| Crystal | Symmetry | Theory | Result |
|---|---|---|---|
| NaCl-type manganese mononitride (110) surface | - | DFT-r2SCAN | surface energy σ 1.4 J m⁻² |
| AgPbF6 | P-1 | DFT-HSE06 | calculated band gap 2.8 eV |
| Ba4Ir2O9 | P6_3/mmc | DFT-r2SCAN | magnetic moment per atom 0.0 μ_B/atom |
| TlSbTe2 | R-3m | DFT-r2SCAN | formation energy from the elements -0.3 eV per atom |